r²SCAN ΔSCF on HSE06 geometries run on a-Al2O3/a-InGaZn4O7 stack, Al atom (bonded to 4 O at 1.74 to 1.96 Å; 1.7 Å from the defect's centre; 3.4 Å into the amorphous Al2O3 from the interface) at an O vacancy (charge 0; 5.1 Å into the amorphous Al2O3 from the interface) in a stack (remark: atoms' shifts narrowly missed their lab check; one small model of the interface; the frozen core made Al's shifts 12% off in test molecules) finished: core-level Al 2p binding-energy shift (relative to the same atom without the defect) = -0.60 eV
ωB97M-V//ωB97X-D3(BJ) run on RhCl + Cl⁺ dissociation channel of isolated RhCl2⁺ (remark: not checked against measurements; a ground state's spin is unsure) finished: dissociation energy at 0 K = 5.71 eV